First-principles data

Q: What does HSE06 give for TaN in P-62m?
A: The N(E) within ~0.4 eV of E_F is 0.076 states/eV per atom.

Q: What does r2SCAN+SOC give for TaVSi in No. 62?
A: The N(E) within ~0.4 eV of E_F is 0.398 states/eV per atom.